Computed values

CaCuO2 [P4/mmm], +5.4% shear strain between [001] and [100] | HSE06 | density of states N(E) averaged over approximately E_F ± 0.2 eV: 0.139 states/eV per atom | ΔE vs. the undeformed cell: 3.848 meV/atom | τ: 1.962 GPa
Ag1 Ge1 Li1 N2 [#115] | r²SCAN+SOC | density of states N(E) averaged over approximately E_F ± 0.2 eV: 0.067 states/eV per atom
L12 Ni3Sn [Pm-3m], +2.4% uniaxial strain along [001], other dimensions held | HSE06 (remark: doubtful: the average over energy may be far from the value at the Fermi level itself, and can even change the other way) | density of states N(E) averaged over approximately E_F ± 0.2 eV: 0.340 states/eV per atom
FeSi-type CrGe, ε_[111] = +1.5%, uniaxial | HSE06 | density of states N(E) averaged over approximately E_F ± 0.2 eV: 0.383 states/eV per atom | degree of spin polarisation around E_F: -8.79 % | largest on-site spin moment: 3.669 μ_B | ΔE vs. the undeformed cell: -4.513 meV/atom | stress along the uniaxial loading direction (positive for tension): -0.770 GPa
Cu2 Lu1 Mg1 [#123] | PBEsol | density of states N(E) averaged over approximately E_F ± 0.2 eV: 0.486 states/eV per atom | mean magnitude of the group velocity on the Fermi surface: 6.191 10⁵ m/s | G_H: 39.12 GPa | modulus of elasticity (Hill average): 100.2 GPa | energy difference ΔE with respect to the Fm3̄m phase: 36.53 meV/atom | ν_H: 0.281
Ta5MoSi2 [P-4m2] | LDA | density of states N(E) averaged over approximately E_F ± 0.2 eV: 0.872 states/eV per atom
Cr2 Ge2 Sc1 [#139], (001) plane strained biaxially by -1.5% | r2SCAN | density of states N(E) averaged over approximately E_F ± 0.2 eV: 0.389 states/eV per atom | largest on-site spin moment: 3.049 μ_B | ΔE vs. the undeformed cell: 4.245 meV/atom | mean in-plane normal stress in the tension-positive convention: -2.761 GPa
Co1 Ni2 Pt1 Ru2 [#99], same cell size and shape as Fe₂CoPtNi₂ | LDA | density of states N(E) averaged over approximately E_F ± 0.2 eV: 1.188 states/eV per atom | degree of spin polarisation around E_F: -8.06 % | largest on-site spin moment: 0.558 μ_B | MAE per atom (> 0 for easy axis): 0.009 meV/atom | magnetocrystalline anisotropy energy density (positive for an easy axis): 0.126 MJ/m³ | M_orb for the most magnetic atomic species: 0.019 μ_B